Computed values

compound, case, theory, remark, atomic s spin population ρs in the PAW sphere [electrons], on-site p spin magnetisation within the PAW radius [electrons], l = 2 spin population in the atom's PAW augmentation sphere [electrons]
amorphous InGaZnO4 (cooled at 3 K/ps), "Zn atom (neighbours O at 1.94, 1.96, 2.11, 2.18 and 2.39 Å; nearest metal Ga at 2.87 Å; 2.77 Å from the defect) at interstitial H (charge 0; as H on metal; nearest metals Zn at 1.8 Å, Zn at 1.9 Å, Ga at 2.5 Å, Zn at 2.8 Å and Ga at 3.2 Å)", r²SCAN, a learned potential made the glass; the structure isn't a minimum in HSE06; this form is never the stable one in HSE06, -0.002, -0.002, 0.000